{"compound": "BaN2O2Si2 (0 1 0)", "space_group": "Pbcn", "system": "N-terminated, with Si beneath, from the bulk band edges", "method": "DFT-HSE06", "VBM depth below vacuum [eV]": 5.53}
{"compound": "Hf2Ni3Si4", "space_group": "Cmce", "system": "(101) surface, ending in Hf over Si", "method": "DFT-r2SCAN", "vacuum work function [eV]": 4.45}
{"compound": "C2H4LiO5P", "space_group": "P21/c", "system": "(021) surface, ending in half a plane of H over LiO", "method": "r²SCAN+rVV10", "γ_surf [J/m2]": 0.37}
{"compound": "Gd5Au2Sb", "space_group": "I4/mcm", "system": "(110) surface, ending in Gd2Sb2 over 2 Gd and, on the other side, ending in 2 Gd over Au", "method": "DFT-r2SCAN", "mean specific surface energy [J/m2]": 1.10, "azimuthally averaged mean surface stress (tensile > 0) [N/m]": 1.5}
{"compound": "BaGa3Pt (0 0 1)", "space_group": "I4mm", "system": "terminated by a half layer of Ba, with Ga beneath", "method": "DFT-r2SCAN", "vacuum work function [eV]": 1.94}
{"compound": "HfMnSb2 (0001)", "space_group": "P-3m1", "system": "terminated by a half layer of Mn, with Sb beneath", "method": "DFT-r2SCAN", "vacuum work function [eV]": 3.61}
{"compound": "α-quartz silica", "system": "carbon–hafnium complex (CSi–HfSi)", "method": "DFT-r2SCAN", "remark": "C_Si–Hf_Si(-2) can rearrange into a lower defect; C_Si–Hf_Si(-2) has rearranged away from the named sites; the host may rearrange around C_Si–Hf_Si(-2); C_Si–Hf_Si can rearrange into a lower defect", "(2−/0) defect level above the top of the valence band [eV]": 5.82}
{"compound": "Th2S3-type titanium(III) oxide (1 0 1)", "space_group": "Pnma", "system": "O-terminated, with O and TiO beneath", "method": "r²SCAN+U", "Δz of surface O (positive away from the slab center) [Å]": -0.06}
{"compound": "P2Sr2Zn", "space_group": "Cmc2_1", "system": "strontium-site vacancy (VSr), Wyckoff position 4a at (0, 0.03, 0), chemical potentials most favourable to the defect", "method": "r²SCAN+rVV10 with HSE06 band edges", "energy of formation for net charge +4 with the electron chemical potential at the VBM [eV]": 2.42, "energy of formation for net charge +3 with the electron chemical potential at the VBM [eV]": 2.46, "energy of formation for net charge +2 with the electron chemical potential at the VBM [eV]": 2.31, "energy of formation for net charge +1 with the electron chemical potential at the VBM [eV]": 2.93, "energy of formation for net charge 0 with the electron chemical potential at the VBM [eV]": 3.07, "energy of formation for net charge -2 with the electron chemical potential at the VBM [eV]": 3.32}
{"compound": "As2Hg (1 0 -1)", "space_group": "C2/m", "system": "terminated by a half layer of Hg, with As beneath", "method": "r²SCAN+rVV10", "half the trace of the surface stress tensor (tensile positive) [N/m]": -0.2}
{"compound": "BaMgO2", "space_group": "P4/nmm", "system": "native oxygen interstitial (O(i)), in the growth limit that most favours this defect", "method": "r²SCAN with HSE06 band edges", "remark": "further charges may be stable", "formation energy (E_F = E_g/2) [eV]": 1.45}
{"compound": "BiO4Y (0 1 0)", "space_group": "C2/c", "system": "terminated by 2 O, with Y beneath", "method": "DFT-r2SCAN", "calculated surface bandgap E_g [eV]": 1.23}